We ran rVV10 on TiSe2 (P63mc) (+1.6% biaxial strain in the (0001) plane, other dimensions held) and found that its electronic density of states near the Fermi level (within about 0.2 eV) is 0.363 states/eV per atom, its ΔE vs. the undeformed cell is 4.785 meV per atom and its average in-plane stress (tensile positive) is 2.058 GPa.

We ran r²SCAN+rVV10+SOC on monoclinic ReS4Sn (Cm) and found that its electronic density of states near the Fermi level (within about 0.2 eV) is 0.162 states/eV per atom.

We ran PBEsol+SOC on MnAl2 (P6/mmm) (remark: not the ground state) and found that its electronic density of states near the Fermi level (within about 0.4 eV) is 0.774 states/eV per atom, its largest on-site spin moment is 2.392 Bohr magnetons and its largest absolute orbital contribution to an atom's magnetic moment is 0.019 Bohr magnetons.

We ran optB88-vdW on cubic GaMgPdRh (F-43m) (remark: without LO-TO splitting) and found that its ω_max(Γ) is 301 cm-1.

When tetragonal Ga2MgTe4 (P-42m) is calculated with GGA-PBEsol, the shear modulus (VRH average) is 14.83 GPa, the Young's modulus (Voigt–Reuss–Hill average) is 38.49 GPa, the c11 is 49.57 GPa, the c12 is 34.97 GPa and the c13 is 21.66 GPa.

When rhombohedral Bi2Ga3In2P3 (R3m) (with the lattice vectors of In2Ga3As3Bi2) is calculated with r²SCAN, the electronic density of states near the Fermi level (within about 0.2 eV) is 0.128 states/eV per atom.

When hexagonal ordered Zn2PtIn0.5Al0.5 (P-6m2) is calculated with GGA-PBEsol, the bulk modulus B is 126 GPa.

We ran GGA-PBEsol on trigonal CTi2 (P-3m1) and found that its electronic density of states near the Fermi level (within about 0.4 eV) is 0.851 states/eV per atom, its ħω_p (directional average) is 3.323 eV, its in-plane Drude plasma frequency is 3.691 eV, its Drude ħω_p (c-axis component) is 2.426 eV, its ρ × λ (directional average) is 14.72 10⁻¹⁶ Ω m² and its (ρλ)_ab is 11.94 10⁻¹⁶ Ω m².